Simulation summary

Within RPBE//rev-vdW-DF2, the decomposition of surface-bound MoOCl4 to surface-bound MoOCl3 and Cl on Mo(110) with 23.2 coadsorbed B atoms per nm² (1.12 nm² cell) is found to have a reverse reaction barrier with respect to separately adsorbed products of 1.82 eV and a transition-state energy referenced to the vapor-phase reactant of -0.31 eV.